First-principles data

[r2SCAN] AgCuMg2Sb2 in #115: longitudinal wave velocity of the polycrystalline aggregate = 4.337 km/s, shear sound speed (polycrystalline) = 2.304 km/s, Debye temperature derived from elastic moduli = 276.4 K
[HSE06] ordered Y2CS0.5Se0.5 in #187 (remark: doubtful): theoretical energy gap = 0.55 eV
[PET-MAD-S 1.6+D3(BJ) (machine-learned potential)] Au3FrSe2 in #12 (remark: doubtful: it relaxed to a cell whose proportions differ from the given one's by over 8%): V/N = 29.9 A^3/atom
[PBEsol+DMFT] Ni3Si in #194: largest persistent d-electron local moment in the paramagnet = 0.064 μB, maximum instantaneous local moment of a d shell = 0.996 μB, quasiparticle mass enhancement = 1.371
[HSEsol] MoPt2-type Pt2V, -1.5% biaxial strain in the (010) plane: lowest ω_opt(Γ) (< 0 if imaginary) = 114.9 1/cm
[HLE17] Ca5MgSSe5 in Cm (remark: doubtful): electron effective mass m* = 0.52 m₀
[SG4] LaRhAl4Si2 in P4/mmm: V/N = 17.8 A^3/atom
[optB88-vdW] Sn7C in #6: density of states within about 0.2 eV of the Fermi energy = 0.243 states/eV per atom